{"formula": "K3NaCr2O8", "sg": "P-3m1", "xc": "r2SCAN shifted to the HSE06 gap", "direct-transition absorption onset at α = 1 × 10⁴ cm⁻¹ [eV]": 4.58, "theoretical absorption onset energy minus bandgap [eV]": 0.09, "direct-transition absorption onset at α = 10 × 10⁴ cm⁻¹ [eV]": 4.65, "589 nm absorption coefficient due to k-conserving transitions [per μm]": 0.00, "ideal PCE at 0.5 μm absorber thickness (direct transitions only) [%]": 0.0}
{"formula": "C24H46Cl2P2Pt", "sg": "P-1", "xc": "r2SCAN+rVV10 shifted to the HSE06 gap", "direct-transition absorption onset at α = 1 × 10⁴ cm⁻¹ [eV]": 5.19, "theoretical absorption onset energy minus bandgap [eV]": 0.61, "direct-transition absorption onset at α = 10 × 10⁴ cm⁻¹ [eV]": 5.22, "589 nm absorption coefficient due to k-conserving transitions [per μm]": 0.00, "ideal PCE at 0.5 μm absorber thickness (direct transitions only) [%]": 0.0}
{"formula": "Mo2ErSbO9", "sg": "C2/c", "xc": "r2SCAN shifted to the HSE06 gap", "remark": "4f levels left out", "direct-transition absorption onset at α = 1 × 10⁴ cm⁻¹ [eV]": 4.33, "theoretical absorption onset energy minus bandgap [eV]": 0.12, "direct-transition absorption onset at α = 10 × 10⁴ cm⁻¹ [eV]": 4.55, "589 nm absorption coefficient due to k-conserving transitions [per μm]": 0.00, "ideal PCE at 0.5 μm absorber thickness (direct transitions only) [%]": 0.0}
{"formula": "SrYBr5", "sg": "P21/m", "xc": "r2SCAN+rVV10 shifted to the HSE06 gap", "direct-transition absorption onset at α = 1 × 10⁴ cm⁻¹ [eV]": 4.22, "theoretical absorption onset energy minus bandgap [eV]": 0.07, "direct-transition absorption onset at α = 10 × 10⁴ cm⁻¹ [eV]": 5.07, "589 nm absorption coefficient due to k-conserving transitions [per μm]": 0.00, "ideal PCE at 0.5 μm absorber thickness (direct transitions only) [%]": 0.0}
{"formula": "CuMn2Ti3P6O24", "sg": "P1", "xc": "r2SCAN+U shifted to the HSE06 gap", "direct-transition absorption onset at α = 1 × 10⁴ cm⁻¹ [eV]": 4.32, "theoretical absorption onset energy minus bandgap [eV]": 0.93, "direct-transition absorption onset at α = 10 × 10⁴ cm⁻¹ [eV]": 5.59, "589 nm absorption coefficient due to k-conserving transitions [per μm]": 0.00, "ideal PCE at 0.5 μm absorber thickness (direct transitions only) [%]": 0.2}
{"formula": "ZnMg2BaSe4", "sg": "Cmcm", "xc": "r2SCAN+rVV10 shifted to the HSE06 gap", "direct-transition absorption onset at α = 1 × 10⁴ cm⁻¹ [eV]": 3.15, "theoretical absorption onset energy minus bandgap [eV]": 0.47, "direct-transition absorption onset at α = 10 × 10⁴ cm⁻¹ [eV]": 3.91, "589 nm absorption coefficient due to k-conserving transitions [per μm]": 0.00, "ideal PCE at 0.5 μm absorber thickness (direct transitions only) [%]": 2.7}
{"formula": "GaBiSeO6", "sg": "P-31c", "xc": "r2SCAN shifted to the HSE06 gap+SOC", "direct-transition absorption onset at α = 1 × 10⁴ cm⁻¹ [eV]": 3.07, "theoretical absorption onset energy minus bandgap [eV]": 0.25, "direct-transition absorption onset at α = 10 × 10⁴ cm⁻¹ [eV]": 3.47, "589 nm absorption coefficient due to k-conserving transitions [per μm]": 0.00, "ideal PCE at 0.5 μm absorber thickness (direct transitions only) [%]": 3.3}
{"formula": "Pb2HF5", "sg": "Cmcm", "xc": "r2SCAN shifted to the HSE06 gap+SOC", "direct-transition absorption onset at α = 1 × 10⁴ cm⁻¹ [eV]": 5.10, "theoretical absorption onset energy minus bandgap [eV]": 0.17, "direct-transition absorption onset at α = 10 × 10⁴ cm⁻¹ [eV]": 5.31, "589 nm absorption coefficient due to k-conserving transitions [per μm]": 0.00, "ideal PCE at 0.5 μm absorber thickness (direct transitions only) [%]": 0.0}
{"formula": "(C4H6O4)(CH4N2S)2", "sg": "P-1", "xc": "r2SCAN+rVV10 shifted to the HSE06 gap", "direct-transition absorption onset at α = 1 × 10⁴ cm⁻¹ [eV]": 3.76, "theoretical absorption onset energy minus bandgap [eV]": 0.09, "direct-transition absorption onset at α = 10 × 10⁴ cm⁻¹ [eV]": 3.87, "589 nm absorption coefficient due to k-conserving transitions [per μm]": 0.00, "ideal PCE at 0.5 μm absorber thickness (direct transitions only) [%]": 0.4}
{"formula": "TmNaP2O7", "sg": "C2", "xc": "r2SCAN shifted to the HSE06 gap", "remark": "4f levels left out", "direct-transition absorption onset at α = 1 × 10⁴ cm⁻¹ [eV]": 8.09, "theoretical absorption onset energy minus bandgap [eV]": 0.74, "direct-transition absorption onset at α = 10 × 10⁴ cm⁻¹ [eV]": 8.73, "589 nm absorption coefficient due to k-conserving transitions [per μm]": 0.00, "ideal PCE at 0.5 μm absorber thickness (direct transitions only) [%]": 0.0}
{"formula": "AgHfO5As", "sg": "C2/c", "xc": "r2SCAN shifted to the HSE06 gap", "direct-transition absorption onset at α = 1 × 10⁴ cm⁻¹ [eV]": 4.39, "theoretical absorption onset energy minus bandgap [eV]": 0.68, "direct-transition absorption onset at α = 10 × 10⁴ cm⁻¹ [eV]": 5.52, "589 nm absorption coefficient due to k-conserving transitions [per μm]": 0.00, "ideal PCE at 0.5 μm absorber thickness (direct transitions only) [%]": 0.0}
{"formula": "LiLaC2O6", "sg": "C2/c", "xc": "r2SCAN shifted to the HSE06 gap", "direct-transition absorption onset at α = 1 × 10⁴ cm⁻¹ [eV]": 7.08, "theoretical absorption onset energy minus bandgap [eV]": 0.16, "direct-transition absorption onset at α = 10 × 10⁴ cm⁻¹ [eV]": 7.20, "589 nm absorption coefficient due to k-conserving transitions [per μm]": 0.00, "ideal PCE at 0.5 μm absorber thickness (direct transitions only) [%]": 0.0}
{"formula": "Al6Ba2O11", "sg": "Pnnm", "xc": "r2SCAN shifted to the HSE06 gap", "direct-transition absorption onset at α = 1 × 10⁴ cm⁻¹ [eV]": 6.52, "theoretical absorption onset energy minus bandgap [eV]": 0.54, "direct-transition absorption onset at α = 10 × 10⁴ cm⁻¹ [eV]": 7.49, "589 nm absorption coefficient due to k-conserving transitions [per μm]": 0.00, "ideal PCE at 0.5 μm absorber thickness (direct transitions only) [%]": 0.0}
{"formula": "SrC2-II", "xc": "r2SCAN shifted to the HSE06 gap", "direct-transition absorption onset at α = 1 × 10⁴ cm⁻¹ [eV]": 4.18, "theoretical absorption onset energy minus bandgap [eV]": 0.71, "direct-transition absorption onset at α = 10 × 10⁴ cm⁻¹ [eV]": 4.87, "589 nm absorption coefficient due to k-conserving transitions [per μm]": 0.00, "ideal PCE at 0.5 μm absorber thickness (direct transitions only) [%]": 0.0}
{"formula": "BaV2O6", "sg": "C2/m", "xc": "r2SCAN shifted to the HSE06 gap", "direct-transition absorption onset at α = 1 × 10⁴ cm⁻¹ [eV]": 4.08, "theoretical absorption onset energy minus bandgap [eV]": 0.16, "direct-transition absorption onset at α = 10 × 10⁴ cm⁻¹ [eV]": 4.29, "589 nm absorption coefficient due to k-conserving transitions [per μm]": 0.00, "ideal PCE at 0.5 μm absorber thickness (direct transitions only) [%]": 0.0}
{"formula": "Na2Cu2Si4O11·2H2O", "sg": "P-1", "xc": "r2SCAN shifted to the HSE06 gap", "direct-transition absorption onset at α = 1 × 10⁴ cm⁻¹ [eV]": 4.51, "theoretical absorption onset energy minus bandgap [eV]": 0.01, "direct-transition absorption onset at α = 10 × 10⁴ cm⁻¹ [eV]": 4.53, "589 nm absorption coefficient due to k-conserving transitions [per μm]": 0.00, "ideal PCE at 0.5 μm absorber thickness (direct transitions only) [%]": 0.0}
{"formula": "SnNa2Br6", "sg": "P-31m", "xc": "r2SCAN+rVV10 shifted to the HSE06 gap", "direct-transition absorption onset at α = 1 × 10⁴ cm⁻¹ [eV]": 3.02, "theoretical absorption onset energy minus bandgap [eV]": 0.08, "direct-transition absorption onset at α = 10 × 10⁴ cm⁻¹ [eV]": 3.67, "589 nm absorption coefficient due to k-conserving transitions [per μm]": 0.00, "ideal PCE at 0.5 μm absorber thickness (direct transitions only) [%]": 4.3}
{"formula": "InFrH4", "sg": "I41/amd", "xc": "r2SCAN shifted to the HSE06 gap", "direct-transition absorption onset at α = 1 × 10⁴ cm⁻¹ [eV]": 5.45, "theoretical absorption onset energy minus bandgap [eV]": 0.40, "direct-transition absorption onset at α = 10 × 10⁴ cm⁻¹ [eV]": 5.73, "589 nm absorption coefficient due to k-conserving transitions [per μm]": 0.00, "ideal PCE at 0.5 μm absorber thickness (direct transitions only) [%]": 0.0}
{"formula": "C10H18", "sg": "P21/c", "xc": "r2SCAN+rVV10 shifted to the HSE06 gap", "direct-transition absorption onset at α = 1 × 10⁴ cm⁻¹ [eV]": 6.10, "theoretical absorption onset energy minus bandgap [eV]": 0.21, "direct-transition absorption onset at α = 10 × 10⁴ cm⁻¹ [eV]": 6.11, "589 nm absorption coefficient due to k-conserving transitions [per μm]": 0.00, "ideal PCE at 0.5 μm absorber thickness (direct transitions only) [%]": 0.0}
{"formula": "KNO3-IV", "xc": "r2SCAN shifted to the HSE06 gap", "direct-transition absorption onset at α = 1 × 10⁴ cm⁻¹ [eV]": 5.47, "theoretical absorption onset energy minus bandgap [eV]": 0.07, "direct-transition absorption onset at α = 10 × 10⁴ cm⁻¹ [eV]": 5.82, "589 nm absorption coefficient due to k-conserving transitions [per μm]": 0.00, "ideal PCE at 0.5 μm absorber thickness (direct transitions only) [%]": 0.0}
{"formula": "Ni2CdRb3F9", "sg": "P-3m1", "xc": "r2SCAN+U shifted to the HSE06 gap", "direct-transition absorption onset at α = 1 × 10⁴ cm⁻¹ [eV]": 6.16, "theoretical absorption onset energy minus bandgap [eV]": 0.15, "direct-transition absorption onset at α = 10 × 10⁴ cm⁻¹ [eV]": 6.53, "589 nm absorption coefficient due to k-conserving transitions [per μm]": 0.00, "ideal PCE at 0.5 μm absorber thickness (direct transitions only) [%]": 0.0}
{"formula": "C5H7Cl2N5O", "sg": "Pnma", "xc": "r2SCAN+rVV10 shifted to the HSE06 gap", "direct-transition absorption onset at α = 1 × 10⁴ cm⁻¹ [eV]": 4.52, "theoretical absorption onset energy minus bandgap [eV]": 0.08, "direct-transition absorption onset at α = 10 × 10⁴ cm⁻¹ [eV]": 4.57, "589 nm absorption coefficient due to k-conserving transitions [per μm]": 0.00, "ideal PCE at 0.5 μm absorber thickness (direct transitions only) [%]": 0.0}
{"formula": "CaZnF4", "sg": "Cmc21", "xc": "r2SCAN shifted to the HSE06 gap", "direct-transition absorption onset at α = 1 × 10⁴ cm⁻¹ [eV]": 7.94, "theoretical absorption onset energy minus bandgap [eV]": 1.06, "direct-transition absorption onset at α = 10 × 10⁴ cm⁻¹ [eV]": 8.55, "589 nm absorption coefficient due to k-conserving transitions [per μm]": 0.00, "ideal PCE at 0.5 μm absorber thickness (direct transitions only) [%]": 0.0}
{"formula": "TiNa2Cl6", "sg": "R-3", "xc": "r2SCAN+rVV10 shifted to the HSE06 gap", "direct-transition absorption onset at α = 1 × 10⁴ cm⁻¹ [eV]": 3.51, "theoretical absorption onset energy minus bandgap [eV]": 0.03, "direct-transition absorption onset at α = 10 × 10⁴ cm⁻¹ [eV]": 3.68, "589 nm absorption coefficient due to k-conserving transitions [per μm]": 0.00, "ideal PCE at 0.5 μm absorber thickness (direct transitions only) [%]": 1.2}
{"formula": "TlYMgBr6", "sg": "P-31c", "xc": "r2SCAN+rVV10 shifted to the HSE06 gap", "direct-transition absorption onset at α = 1 × 10⁴ cm⁻¹ [eV]": 4.80, "theoretical absorption onset energy minus bandgap [eV]": 0.32, "direct-transition absorption onset at α = 10 × 10⁴ cm⁻¹ [eV]": 4.94, "589 nm absorption coefficient due to k-conserving transitions [per μm]": 0.00, "ideal PCE at 0.5 μm absorber thickness (direct transitions only) [%]": 0.0}
{"formula": "BiKCl4", "sg": "C2/c", "xc": "r2SCAN shifted to the HSE06 gap+SOC", "direct-transition absorption onset at α = 1 × 10⁴ cm⁻¹ [eV]": 3.75, "theoretical absorption onset energy minus bandgap [eV]": 0.05, "direct-transition absorption onset at α = 10 × 10⁴ cm⁻¹ [eV]": 3.76, "589 nm absorption coefficient due to k-conserving transitions [per μm]": 0.00, "ideal PCE at 0.5 μm absorber thickness (direct transitions only) [%]": 0.4}
{"formula": "CsRb2NpF8", "sg": "I-4m2", "xc": "r2SCAN shifted to the HSE06 gap", "direct-transition absorption onset at α = 1 × 10⁴ cm⁻¹ [eV]": 5.27, "theoretical absorption onset energy minus bandgap [eV]": 1.89, "direct-transition absorption onset at α = 10 × 10⁴ cm⁻¹ [eV]": 5.35, "589 nm absorption coefficient due to k-conserving transitions [per μm]": 0.00, "ideal PCE at 0.5 μm absorber thickness (direct transitions only) [%]": 0.1}
{"formula": "C4H5N3", "sg": "C2/c", "xc": "r2SCAN+rVV10 shifted to the HSE06 gap", "direct-transition absorption onset at α = 1 × 10⁴ cm⁻¹ [eV]": 3.85, "theoretical absorption onset energy minus bandgap [eV]": 0.16, "direct-transition absorption onset at α = 10 × 10⁴ cm⁻¹ [eV]": 3.90, "589 nm absorption coefficient due to k-conserving transitions [per μm]": 0.00, "ideal PCE at 0.5 μm absorber thickness (direct transitions only) [%]": 0.2}
{"formula": "CoBa4I2O12", "sg": "R-3m", "xc": "r2SCAN shifted to the HSE06 gap", "direct-transition absorption onset at α = 1 × 10⁴ cm⁻¹ [eV]": 3.52, "theoretical absorption onset energy minus bandgap [eV]": 0.52, "direct-transition absorption onset at α = 10 × 10⁴ cm⁻¹ [eV]": 4.52, "589 nm absorption coefficient due to k-conserving transitions [per μm]": 0.00, "ideal PCE at 0.5 μm absorber thickness (direct transitions only) [%]": 0.9}
{"formula": "Ga2GeO4", "sg": "Ama2", "xc": "r2SCAN shifted to the HSE06 gap", "direct-transition absorption onset at α = 1 × 10⁴ cm⁻¹ [eV]": 4.73, "theoretical absorption onset energy minus bandgap [eV]": 0.08, "direct-transition absorption onset at α = 10 × 10⁴ cm⁻¹ [eV]": 4.80, "589 nm absorption coefficient due to k-conserving transitions [per μm]": 0.00, "ideal PCE at 0.5 μm absorber thickness (direct transitions only) [%]": 0.0}
{"formula": "NiGdCsO3", "sg": "Cmcm", "xc": "r2SCAN+U shifted to the HSE06 gap", "direct-transition absorption onset at α = 1 × 10⁴ cm⁻¹ [eV]": 3.62, "theoretical absorption onset energy minus bandgap [eV]": 0.15, "direct-transition absorption onset at α = 10 × 10⁴ cm⁻¹ [eV]": 5.04, "589 nm absorption coefficient due to k-conserving transitions [per μm]": 0.00, "ideal PCE at 0.5 μm absorber thickness (direct transitions only) [%]": 0.8}
{"formula": "RbNaFe2Cl8", "sg": "C2/m", "xc": "r2SCAN+U+rVV10 shifted to the HSE06 gap", "direct-transition absorption onset at α = 1 × 10⁴ cm⁻¹ [eV]": 3.73, "theoretical absorption onset energy minus bandgap [eV]": 0.07, "direct-transition absorption onset at α = 10 × 10⁴ cm⁻¹ [eV]": 3.88, "589 nm absorption coefficient due to k-conserving transitions [per μm]": 0.00, "ideal PCE at 0.5 μm absorber thickness (direct transitions only) [%]": 0.5}